We ran r2SCAN on GaIn4Sb2As3 (Cm) (+0.5% equibiaxial strain in (100)) and found that its volume is 30.0 Å³/atom.

We ran PBEsol on Co3U2Si (P63/mmc) (+2.4% equibiaxial strain in (0001)) and found that its volume is 14.0 Å³/atom.

We ran TM on NiIrP (P4/nmm) and found that its volume is 11.9 Å³/atom.

When InNi6Mn (P4/mmm) is calculated with r2SCAN, the volume is 11.9 Å³/atom.